Simulation summary

According to transition-state theory on r2SCAN+rVV10, the reaction HfCp(NMe2)3 → Hf(C5H5)(NMe2)2* + NMe2* (opening one of the surface's Si-O bonds; HfCp(NMe2)3 = (cyclopentadienyl)tris(dimethylamido)hafnium) on dehydrated amorphous SiO2 with 1.4 free OH groups per nm² and strained, exposed Si atoms (1.45 nm² supercell, gas pressure 10 Pa) (remark: this method missed its lab check on sticking probabilities; a lower path may exist; an unconfirmed saddle; one patch of a glass that a learned potential made; the adsorbed molecule has a nearly broken bond; the slab has a lower form; with estimated vibrations) has a log10 of net reaction events per site per second at 150 °C, disregarding competing reactions of 1.9, a log10 of net reaction events per site per second at 250 °C, disregarding competing reactions of 4.0, a log10 of net reaction events per site per second at 350 °C, disregarding competing reactions of 4.0 and a log10 of net reaction events per site per second at 450 °C, disregarding competing reactions of 4.0.